CaMgSb2 in Pmmn, neutral Sb-on-Mg antisite, 32-atom cell / GGA-PBEsol / theoretical highest occupied to lowest unoccupied eigenvalue gap 0.000 eV
ordered NbAs0.25P0.75 in Pc / HSE (remark: doubtful) / theoretical highest occupied to lowest unoccupied eigenvalue gap 0.289 eV
Ga2CuAsSe2 in I-4m2 / N12 / theoretical highest occupied to lowest unoccupied eigenvalue gap 0.000 eV
In6AlSb7 in I-4m2, neutral Sb vacancy (site 1 of 4), 28-atom cell / GGA-PBEsol / theoretical highest occupied to lowest unoccupied eigenvalue gap 0.000 eV
In4Al3P3As4 in Cm, Ge substituting for Al (site 2 of 3), 1 in 9 / r²SCAN / theoretical highest occupied to lowest unoccupied eigenvalue gap 0.000 eV
Hg3Se2Te in Pmm2, neutral selenium monovacancy (VSe) (site 2 of 3), 24 atoms per supercell / r²SCAN / theoretical highest occupied to lowest unoccupied eigenvalue gap 0.000 eV
Si7GeSn6 in Imm2, neutral antisite tin on the silicon sublattice (SnSi) (site 5 of 7), 28 atoms per supercell / r2SCAN+SOC / theoretical highest occupied to lowest unoccupied eigenvalue gap 0.000 eV
ZB indium monoarsenide, mercury incorporated on the indium sublattice (HgIn), 1-in-16 replacement / optB86b-vdW / theoretical highest occupied to lowest unoccupied eigenvalue gap 0.000 eV